Within GGA-PBE, Sn substituting for In in In3ScAl2N6 (P31m) (1 in 9) is found to have a calculated widest gap near the Fermi level of 1.163 eV and a calculated gap between filled and empty levels of 0.000 eV. Sb incorporated on the Cd sublattice in a sheet of CdCl2 (cadmium chloride) (25% Sb) was studied in HSE06@PBE, where its calculated widest gap near the Fermi level equals 1.878 eV, its calculated gap between filled and empty levels equals 1.594 eV, its net spin moment of the cell equals 1 μB and its largest spin moment on one atom equals 0.347 μB. Within GGA-PBEsol, neutral Al on the P site (site 1 of 2) in tetragonal ordered AlP0.6As0.4 (I-4m2, no. 119) (50-atom cell) (remark: doubtful) is found to have a calculated widest gap near the Fermi level of 0.322 eV. Within GGA-PBEsol, a neutral O vacancy defect (site 2 of 8) in monoclinic CaCdBi4O12 (Pm, no. 6) (36-atom cell) is found to have a calculated widest gap near the Fermi level of 0.384 eV and a calculated gap between filled and empty levels of 0.384 eV. A neutral S vacancy defect (site 2 of 2) in trigonal ordered AlTe0.25Se0.25S0.5 (P3m1, no. 156) (72-atom cell) was studied in r2SCAN+rVV10, where its calculated widest gap near the Fermi level equals 0.497 eV and its calculated gap between filled and empty levels equals 0.497 eV. Within GGA-PBE, I incorporated on the Se sublattice in rhombohedral MnSe (manganese selenide) (R-3m, no. 166) (1 in 14) is found to have a calculated widest gap near the Fermi level of 0.818 eV and a calculated gap between filled and empty levels of 0.000 eV. As measured, undoped MnSe (NaCl type, Fm-3m) has a band gap of 2.5 eV. Sn incorporated on the Bi sublattice in trigonal BaMg2Bi2 (P-3m1, no. 164) (25% Sn) was studied in r²SCAN, where its calculated widest gap near the Fermi level equals 0.563 eV and its calculated gap between filled and empty levels equals 0.000 eV. Within rev-vdW-DF2, Te incorporated on the Se sublattice in orthorhombic PbSe (lead selenide) (Cmcm, no. 63) (1 in 12) is found to have a calculated widest gap near the Fermi level of 0.728 eV and a calculated gap between filled and empty levels of 0.728 eV. When undoped PbSe (Fm-3m) is measured, the band gap is 0.27 eV (approximate).